PBEsol run on ZrO2: monoclinic ZrO2 with 2 C and 1 Y added, and 1 Zr removed, in charge state −1, structure 57606f finished: total energy change from the initial state = -3.43 eV
PBEsol run on Si: silicon with 3 B added and 4 Si removed, in charge state −2, structure dbeac6 finished: total energy change from the initial state = -2.54 eV
r2SCAN meta-GGA run on defect formed by inserting 2 Cl and 1 H into the 4H polytype of SiC (charge state +2, geometry 891754) finished: total energy change from the initial state = -1.45 eV
r2SCAN meta-GGA run on HfO2: monoclinic HfO2 with 3 C, 1 F and 1 H added, and 3 O removed, in charge state +2, structure f539df finished: total energy change from the initial state = -0.66 eV
PBEsol run on GaN: the GaN(10−10) surface with 1 Ga and 4 H added, structure 33d813 finished: total energy change from the initial state = -2.04 eV